Simulation summary

Cs2ThBr6 (P-3m1) / r2SCAN+rVV10 / ΔE_f -2.09 eV/atom